DFT results

HSE06 gives O interstitial defect near the interface between SiO₂ and the underlying Si₃N₄ (site in a-SiO₂ at 1.9 Å from interface no. 1, coordinated by 2 Si in the +2 state and by 2 Si in the -2 state) (remark: one site in one model; a metastable level; includes a wider rearrangement of the stack; this method missed its lab check) a (-1/-2) charge transition level above the VBM of amorphous Si₃N₄ of 1.17 eV, an Ec − E(-1/-2), amorphous Si₃N₄ of 3.28 eV, a (-1/-2) charge transition level above the VBM of amorphous SiO₂ of 3.58 eV and an Ec − E(-1/-2), amorphous SiO₂ of 3.90 eV.